Computed values

bare non-crystalline InGaZnO4, O atom (in CHO2; bonded to C, and to In of the surface) of reacted HCOOH (split into CHO2 (on In and Zn) and H (on O)), surface coverage 0.86 nm⁻² by PBEsol ΔSCF on r2SCAN+rVV10 geometries (remark: not checked against measurements; one small patch, and a learned potential made the glass; other products may be lower) -> core-level O 1s binding-energy shift (relative to O bonded to C in gaseous HCOOH) -0.81 eV
α-cristobalite SiO2(101) with 4.9 single silanols per nm², O atom (in C4H10AlO4; bonded to H and O) of the adsorbed product of the step O-AlMe(OiPr)* + O3 → O-AlMe(OCMe2-OOOH)* (earlier: AlMe2(OiPr) monomer binds at O-H and loses Me as CH4), coverage 0.61 per nm² by PBEsol ΔSCF on r2SCAN+rVV10 geometries (remark: not checked against measurements; the product may have lower forms; less sure, as electrons probably drifted into a level that the hole pulls down) -> core-level O 1s binding-energy shift (relative to O bonded to O in gaseous O3) -2.69 eV